Q: What does DFT-PBEsol give for a N dopant on a C site (NC) in Nb2CAs MAX phase (space group #194) (with 25% nitrogen)?
A: The DOS within ~0.4 eV of E_F is 0.389 states/eV per atom.

Q: What does DFT-PBEsol give for Zr3C2N (space group #71)?
A: The theoretical energy band gap is 0.00 eV.

Task: estimate the PBE+D3(BJ) result for a sheet of VHfSe4 (space group #10) (1-layer slab).
Answer: DOS within ~0.2 eV of E_F 0.441 states/eV per atom, spin polarisation near the Fermi level 78.44 % and largest local magnetic moment (spin contribution) 1.196 Bohr magnetons

Q: What does DFT (r2SCAN) give for L12 AgAu3 (space group Pm-3m) (remark: doubtful: it includes the strain energy of another functional's geometry)?
A: The mixing energy relative to Ag and Au in the Fm-3m structure is -57.81 meV/atom.

Q: What does DFT-PBEsol give for the (11-20) surface of Hg2PBr (space group R3m) (4.3 Å film)?
A: The average nearest-neighbor distance is 2.480 Å, the film thickness t from the outermost nuclear positions is 3.083 Å and the smallest interatomic separation is 2.418 Å.

Q: What does vdW-DF2 give for HfTi5Cr2N8 (space group I4/mmm) (remark: not the ground state)?
A: The DOS within ~0.4 eV of E_F is 0.441 states/eV per atom, the spin polarisation near the Fermi level is 0.63 % and the largest local magnetic moment (spin contribution) is 2.435 Bohr magnetons.

Task: estimate the DFT-PBEsol result for the neutral vanadium vacancy (Vac_{V}) in CV2 (space group #164) (biaxially strained by +2.25% in the (0001) plane, supercell of 27 atoms, carbon-rich).
Answer: energy of formation 4.05 eV

Task: estimate the DFT (LDA) result for an O dopant on a N site (ON) (next to 3 Ge and 1 Zn) in ZnGeN2 (space group #160) (substitution level 1/14).
Answer: a 3.192 Å, cell parameter along the c axis 15.53 Å, mean dopant–neighbour distance over the 4 closest atoms 2.064 Å and ΔV/V (per-atom volumes) 1.731 %

Q: What does DFT-PBE give for Ga4Eu (space group #139) (remark: doubtful)?
A: The DOS within ~0.4 eV of E_F is 0.653 states/eV per atom and the spin polarisation near the Fermi level is 61.55 %.

Task: estimate the DFT-PBEsol result for the (100) facet of In3PAs2 (space group #44) (film thickness 8.5 Å).
Answer: average nearest-neighbor distance 2.560 Å, film thickness t from the outermost nuclear positions 7.013 Å and smallest interatomic separation 2.519 Å

Q: What does DFT (LDA) give for NaAlAsI (space group Fmmm) (remark: doubtful: it includes the strain energy of another functional's geometry)?
A: The heat of formation is -0.58 eV per atom.

Task: estimate the DFT-PBE result for an O dopant on a N site (ON) in ordered Ti0.5Zr0.5N (space group #166) (substitution level 1/14).
Answer: a 3.138 Å, cell parameter along the c axis 15.36 Å, mean dopant–neighbour distance over the 6 closest atoms 2.311 Å and ΔV/V (per-atom volumes) 0.251 %

Task: estimate the DFT (LDA) result for a S dopant on a Br site (SBr) in Sn2RbAsBr2 (space group #187) (substitution level 1/8) (remark: doubtful).
Answer: M_tot per cell 0.002 Bohr magnetons and largest local magnetic moment (spin contribution) 0.000 Bohr magnetons

Task: estimate the DFT (LDA) result for the (111) facet of NiSi2 (space group #225) (film thickness 15.7 Å) (remark: doubtful: it includes the strain energy of another functional's geometry).
Answer: specific surface energy 1.30 J/m²

Task: estimate the optB86b-vdW result for a sheet of NbSTe (space group R3m) (2 layers) (remark: doubtful).
Answer: electron work function 5.11 eV

Q: What does PW91 give for the neutral Mg vacancy (VMg) in MgCl2 (space group #136) (24-atom simulation cell, -1% equibiaxial strain parallel to (001)) (remark: doubtful: the moment doesn't fit the electron count, so bands are partly filled on this k-mesh)?
A: The M_tot per cell is 1.708 Bohr magnetons and the largest local magnetic moment (spin contribution) is 0.223 Bohr magnetons.

Task: estimate the MACE-MPA-0 (machine-learned potential) result for Sn5Si4C3 (space group #8).
Answer: V/N 19.9 Å³ per atom

Task: estimate the PBE+D3(BJ) result for the neutral Pt vacancy (VPt) (site 2 of 3) in Pt3TeSe5 (space group #156) (supercell of 36 atoms).
Answer: DOS within ~0.4 eV of E_F 0.330 states/eV per atom

Task: estimate the r2SCAN+D4 result for Sb4Se3STe2 (space group #6).
Answer: heat of formation -0.24 eV per atom

Task: estimate the DFT-PBE result for the (11-20) facet of CoSi2 (space group #164) (film thickness 5.6 Å).
Answer: specific surface energy 1.39 J/m²

Q: What does CHGNet 0.3.0 (machine-learned potential) give for the (11-20) surface of ZrRuN2 (space group R-3m) (6.6 Å film)?
A: The specific surface energy is 0.36 J/m².

Task: estimate the DFT-PBEsol result for CoCdTe2 (space group #160) (remark: not the ground state).
Answer: a 4.257 Å, cell parameter along the c axis 21.41 Å and crystal density 6.325 g cm⁻³

Q: What does DFT-PBE give for a Zn dopant on a Si site (ZnSi) in CaGeSi (space group #8) (substitution level 1/12)?
A: The substitution energy is 0.53 eV.

Task: estimate the DFT-PBE result for Mo3WSSe7 (space group #156).
Answer: theoretical largest energy gap near the Fermi level 0.683 eV and theoretical energy of the lowest unoccupied state relative to the highest occupied state 0.683 eV